When an added argon atom in amorphous TiSi (lowest-energy site, averaged over cells) is calculated with r2SCAN (remark: a most stable site has a host atom moved to another place, and a lower one may have been missed; a learned potential made the glass), the nearest-neighbour distance of Ar is 2.57 Å and the CN(Ar) is 4.3.